Simulation summary

crystal & space group & case & measured & theory & result \\
\hline
CsFPbS & No. 31 & - & - & HSE06 & calculated band gap 2.3 eV \\
ordered Sr$_{1.5}$Ca$_{1.5}$C$_{3}$S & No. 4 & - & - & BEEF-vdW & formation energy -0.7 eV per atom \\
CdSnTeO6 & R3 & - & - & HSE06 & net magnetic moment 0.0 μB per atom \\
Ni$_{3}$P$_{10}$Si$_{7}$ & No. 8 & - & - & r2SCAN & net magnetic moment 0.0 μB per atom \\
Ge$_{2}$PbSe$_{3}$ & No. 36 & - & - & r2SCAN+rVV10, at 0 K, by one route & spontaneous polarisation 65.1 μC/cm² \\
LiCa2NS & P4/mmm & - & - & r2SCAN & volume 18 Å³ per atom \\
Bi$_{2}$GeTe$_{4}$ & No. 160 & - & Bi2GeTe4 (hexagonal, R-3m): density 7.54 g/cm³ & rev-vdW-DF2 & density 7.22 g/cm³ \\
Mg4AlB & P6/mmm & wavelength: 250, thickness: 10 & - & PBE & least plasma energy over polarisations 4.87 eV; reflectance at 250 nm 74 %; plasmonic quality −ε1/ε2 at 250 nm 2.36; lightness L* 91; redness a* 1; yellowness b* 0.00 \\
HgGaF4 & P-1 & - & - & HSE06 & net magnetic moment 0.0 μB per atom \\
Mg$_{4}$Sn$_{3}$Sr & No. 123 & - & - & r2SCAN & density 4.12 g/cm³; cohesive energy 2.71 eV/atom; states at Fermi level 0.113 per eV per atom \\
scheelite-type CsO$_{4}$Tc & No. 88 & - & - & r2SCAN, of the electrons alone, at long wavelengths & refractive index 1.614; birefringence 0.001 \\
C$_{2}$SiZr$_{3}$ & No. 194 & - & - & r2SCAN & density 5.93 g/cm³; energy above competing phases 76 meV/atom; cohesive energy 7.08 eV/atom; states at Fermi level 0.28 per eV per atom \\
O$_{6}$Pb$_{2}$WZn & No. 160 & - & - & r2SCAN & formation energy -1.8 eV per atom \\
Al$_{2}$In$_{2}$O$_{10}$Si$_{3}$ & No. 43 & - & - & r2SCAN+rVV10, harmonic & lowest optical phonon at Γ (negative if imaginary) by r2SCAN 41 cm⁻¹; highest phonon at Γ without the LO shift by r2SCAN 1096 cm⁻¹; lowest phonon among the waves that double the cell (negative if imaginary) by r2SCAN 13 cm⁻¹; most imaginary phonon (negative, or 0 if there is none) by r2SCAN 0 cm⁻¹; top of the phonon spectrum by r2SCAN 1123 cm⁻¹; mean phonon frequency by r2SCAN 466 cm⁻¹ \\
CuNbS$_{2}$ & No. 186 & - & - & r2SCAN & calculated band gap 0.0 eV \\
InAlAs2 & R3m & - & - & HSE06 & calculated band gap 1.4 eV \\